compound & system & functional & remark & result \\
\hline
gas-phase abstraction Ir(MeCp)(chd) + NH2 → Ir(cyclo[CH2CHCHCHCHCH])(MeCp) + NH3 & chd: 1,3-cyclohexadiene & ωB97X-D3(BJ) & - & reaction entropy at 298 K and 1 bar 7.1 J/(mol K); zero-point contribution to the reaction enthalpy 1.9 kJ/mol \\
In-substituted 4H-SiC (P63mc, 2.08% of Si atoms replaced, dopant density 1.0×10²¹ cm⁻³) & ordered array of neutral impurities on hexagonal (h) sites, 4 nearest-neighbor C, pure host's r2SCAN lattice, local symmetry 3m, spin-orbit coupling neglected & LAK on r2SCAN geometries & not checked against measurements; another form is close in energy, and other methods may prefer it; the mass is rough, as the band is strongly mixed & band velocity relative to the undoped band's (corrected for the array's band folding, at the Fermi surface) 0.71 \\